compound; symmetry; system; theory; remark; result
rhombohedral Cu₃FeSi₄; No. 146; -; PET-OMat-S (machine-learned potential); -; ΔHf 0.05 eV atom⁻¹
Rb2PtC2; P-3m1; -; PBE; -; ΔHf -0.13 eV atom⁻¹
V₅B₂Si T2 phase; -; -1.6% biaxial strain in the (100) plane; PBEsol; -; "average DOS within approximately ±0.4 eV of the Fermi level 0.465 states/eV per atom; strain energy 9.854 meV/atom; mean in-plane stress (negative in compression) -9.305 GPa"
rhombohedral Al₄C₂Ge; No. 160; -; MACE-MPA-0 (machine-learned potential); doubtful: it includes the strain energy of another functional's geometry; ΔHf 0.07 eV atom⁻¹